Calculated properties

We ran unimolecular rate theory on PBE0-D3(BJ) on gaseous Pt(CH3)3Cp (10 Pa in 100 Pa of N2) (remark: the same calculation in ωB97M-V missed its lab check on main-group rates; faster routes may be missing) and found that its log10(k_max / s⁻¹) for total one-step unimolecular decomposition at 300 °C, with k_max an upper bound is -0.5 and its log10(k_max / s⁻¹) for total one-step unimolecular decomposition at 400 °C, with k_max an upper bound is 2.4. When gaseous CH2CHNCCH2 (10 Pa in 100 Pa of N2) is calculated with unimolecular rate theory on r2SCAN-D4//PBE0-D3(BJ) (remark: the same calculation in ωB97M-V missed its lab check on main-group rates; faster routes may be missing), the log10(k_max / s⁻¹) for total one-step unimolecular decomposition at 100 °C, with k_max an upper bound is -18.3, the log10(k_max / s⁻¹) for total one-step unimolecular decomposition at 200 °C, with k_max an upper bound is -10.7, the log10(k_max / s⁻¹) for total one-step unimolecular decomposition at 300 °C, with k_max an upper bound is -6.0, the log10(k_max / s⁻¹) for total one-step unimolecular decomposition at 400 °C, with k_max an upper bound is -2.9 and the temperature for an upper-limit total one-step unimolecular decomposition rate of 0.01 s⁻¹ is 435 °C. We ran unimolecular rate theory on CCSD(T)//PBE0-D3(BJ) on gaseous CH3N(CH3)CH2CHCH2 (10 Pa in 100 Pa of N2) (remark: the same calculation in ωB97M-V missed its lab check on main-group rates; faster routes may be missing; the program warned about an electronic state) and found that its log10(k_max / s⁻¹) for total one-step unimolecular decomposition at 100 °C, with k_max an upper bound is -18.2 and its log10(k_max / s⁻¹) for total one-step unimolecular decomposition at 400 °C, with k_max an upper bound is -1.4. When gaseous CHCCHCCO (10 Pa in 100 Pa of N2) is calculated with unimolecular rate theory on PBE0-D3(BJ) (remark: the same calculation in ωB97M-V missed its lab check on main-group rates; faster routes may be missing), the log10(k_max / s⁻¹) for total one-step unimolecular decomposition at 100 °C, with k_max an upper bound is -28.3, the log10(k_max / s⁻¹) for total one-step unimolecular decomposition at 200 °C, with k_max an upper bound is -18.8, the log10(k_max / s⁻¹) for total one-step unimolecular decomposition at 300 °C, with k_max an upper bound is -12.6, the log10(k_max / s⁻¹) for total one-step unimolecular decomposition at 400 °C, with k_max an upper bound is -8.2 and the temperature for an upper-limit total one-step unimolecular decomposition rate of 0.01 s⁻¹ is 625 °C.